compound  symmetry  case  functional  remark  result
Co₃Ga₂Y  P6/mmm  La_Y (6-fold site), 1-in-6 replacement  PBEsol  -  near-Fermi-level density of states (DOS, window half-width ≈ 0.4 eV) 1.011 states/eV per atom; spin polarization ratio near the Fermi energy -27.79 %; net magnetic moment of the simulation cell (spin only) 5.327 μ_B; maximum site-projected spin moment 0.720 μ_B
V2PdCu  P4/mmm  -  r²SCAN  -  near-Fermi-level density of states (DOS, window half-width ≈ 0.4 eV) 0.949 states/eV per atom
D019 Ir₃W  -  -  HSE12  -  near-Fermi-level density of states (DOS, window half-width ≈ 0.4 eV) 0.396 states/eV per atom
Ni₂Si₂Zr  I4/mmm  As_Ni, 1-in-10 replacement  PBEsol  -  near-Fermi-level density of states (DOS, window half-width ≈ 0.4 eV) 0.454 states/eV per atom
CaSc₂Se₄Y  P2/m  Zr_Ca, 1-in-4 replacement  PBEsol  -  near-Fermi-level density of states (DOS, window half-width ≈ 0.4 eV) 0.509 states/eV per atom
As₃Cu₄GeSr₂  C222  Hf_Sr, 1-in-6 replacement  PBEsol  doubtful: it relaxed to a cell whose proportions differ from the given one's by over 8%  near-Fermi-level density of states (DOS, window half-width ≈ 0.4 eV) 0.246 states/eV per atom
AlNi₄PPd  P4/mmm  Ga_Al, 1-in-4 replacement  HISS  -  near-Fermi-level density of states (DOS, window half-width ≈ 0.4 eV) 0.126 states/eV per atom
NbS₃SeSn  P3m1  Pb_Sn (next to 6 S), 1-in-6 replacement  r²SCAN+D3(BJ)  -  near-Fermi-level density of states (DOS, window half-width ≈ 0.4 eV) 0.362 states/eV per atom
AgPdZr₄  P4/mmm  V_Zr⁰ (12-fold site), supercell of 24 atoms  r²SCAN+SOC  -  near-Fermi-level density of states (DOS, window half-width ≈ 0.4 eV) 0.798 states/eV per atom
Fe₄Ni₈Y  C2/m  Oᵢ⁰, supercell of 26 atoms  PBEsol  doubtful: it relaxed to a cell whose proportions differ from the given one's by over 8%  near-Fermi-level density of states (DOS, window half-width ≈ 0.4 eV) 1.052 states/eV per atom; spin polarization ratio near the Fermi energy -40.16 %; net magnetic moment of the simulation cell (spin only) 26.7 μ_B; maximum site-projected spin moment 2.389 μ_B
SSe₃TaW  P6̄m2  Bi_Ta, 1-in-6 replacement  optPBE-vdW  -  near-Fermi-level density of states (DOS, window half-width ≈ 0.4 eV) 0.357 states/eV per atom
InPdTi  P6₃/mmc  Nᵢ⁰, supercell of 36 atoms  optB88-vdW  -  near-Fermi-level density of states (DOS, window half-width ≈ 0.4 eV) 0.699 states/eV per atom